Computed values

## thermal ALD of W on W(110) from WOF4, then Si2H6, doses: 10 Pa for 2 s then 100 Pa for 10 s, with 5 s purges
a mean-field microkinetic model on RPBE//rev-vdW-DF2 (worse than guessing on published processes) results
remark: this model missed its lab check; some by-products' volatility is assumed; saturation is unsure, as dense layers rebuild the surface; no growth of W, with solid WSi2 favoured; that may be false, as this functional puts deposition too far uphill
net areal density of W atoms added per cycle at 100 °C: 0.043 atoms/nm²